A (100) thin film of PdZrAs$_{2}$ (≈8-Å-thick layer, indices in the ordered crystal's lattice basis) was studied in MGGAC, where its near-Fermi-level density of states (DOS, window half-width ≈ 0.2 eV) equals 0.600 states/eV per atom.
Within HISS, the (100) surface of CdC4N2H4Cl2 (C2/m) (11.5 Å film) is found to have a CBM depth below vacuum of 3.51 eV.
Within DFT-PBEsol, the point defect La$_{Ce}$ in CeIr$_{2}$Sn$_{2}$ (Cmme, No. 67) (sublattice concentration 1/6) is found to have a ΔE$_{sub}$ of -0.48 eV.
The point defect N$_{O}$ (next to 2 Sb and 1 Sc) in ScSbO$_{4}$ (C2/c, No. 15) (sublattice concentration 1/16) was studied in PBEsol+SOC, where its total spin magnetic moment of the cell equals 1 μ_B, its maximum local spin moment equals 0.518 μ_B and its largest orbital moment magnitude on any atom equals 0.000 μ_B.
Within PET-OMat-S (machine-learned potential), Cd$_{2}$HgZnS$_{4}$ (Pm, No. 6) is found to have a modulus of rigidity (Hill average) of 19.43 GPa, a Hill-averaged Young's modulus of 52.13 GPa and a Poisson's ratio (Hill) of 0.342.
Within HISS, Mn3Ga2Al2 (C2/m) is found to have a calculated band gap E$_{g}$ of 0.00 eV.
WCoGe$_{2}$Si$_{2}$ (P4/mmm, No. 123) was studied in DFT-PBEsol, where its compression modulus equals 185 GPa.
Within DFT-PBEsol, Cu2Ru10Ir15Co9 (P31m) (middle pair) is found to have a near-Fermi-level density of states (DOS, window half-width ≈ 0.4 eV) of 1.091 states/eV per atom, a near-E$_{F}$ spin polarization of -1.63 %, a total spin magnetic moment of the cell of 13.23 μ_B, a maximum local spin moment of 1.546 μ_B and a pair interaction energy (negative = attractive) of 0.029 eV.
Within MACE-MPA-0 (machine-learned potential), Ru2CuAl6 (C2/m) is found to have a compression modulus of 141 GPa.
The point defect Cu$_{Mg}$ in MgNi$_{2}$In (P4/mmm, No. 123) (sublattice concentration 1/8) was studied in optB88-vdW, where its near-Fermi-level density of states (DOS, window half-width ≈ 0.4 eV) equals 0.535 states/eV per atom.
Within DFT-PBEsol, SrAu$_{4}$As$_{2}$ (P4$_{2}$/mnm, No. 136) is found to have a near-Fermi-level density of states (DOS, window half-width ≈ 0.4 eV) of 0.315 states/eV per atom.
Within DFT-PBEsol, S substituting for N in B5N4P (I-4) (1 in 16) is found to have a calculated largest eigenvalue gap in the neighborhood of the Fermi level of 2.730 eV and a calculated gap between the highest occupied and lowest unoccupied levels of 0.000 eV.
CdHg6SeS6 (Imm2) was studied in PET-OMat-S+D3(BJ) (machine-learned potential), where its E$_{f}$ equals -0.25 eV per atom.
Be$_{8}$Se$_{5}$O$_{3}$ (Cm, No. 8) was studied in DD-RSH-CAM, where its median photon energy of the optical transitions equals 8.560 eV.
Within DFT (LDA), Pd$_{5}$SnAs$_{2}$ (Immm, No. 71) is found to have a near-Fermi-level density of states (DOS, window half-width ≈ 0.4 eV) of 0.508 states/eV per atom.
Within DFT (LDA), the (100) surface of CaGa2SiN4 (I-42m) (4.9 Å film) (remark: doubtful: it includes the strain energy of another functional's geometry) is found to have a surface formation energy of 2.34 J/m².